| Crystal | Space group | Functional | Mixing enthalpy with respect to Fm-3m VCo2Ga and Fm-3m VCo2Zn [meV/atom] | ν (Hill average) | Longitudinal sound velocity vl (polycrystalline) [km/s] | Polycrystalline transverse sound velocity [km/s] | Elastic Debye temperature θD [K] |
|---|---|---|---|---|---|---|---|
| Ga2ZnCo6V3 | Immm | DFT-PBEsol | -1.097 | 0.322 | 6.312 | 3.235 | 479.4 |